Calculated properties

Calculations on a Ga atom (bonded to 4 O at 1.81 to 1.98 Å) in amorphous In-Ga-O with In:Ga = 3:1 (defect-free quenched configuration #3) with r2SCAN (remark: such values missed their lab check; a learned potential made the glass) yield a ⁷¹Ga QCC (C_Q) of 22.6 MHz and a η<sub>Q</sub> of 0.72.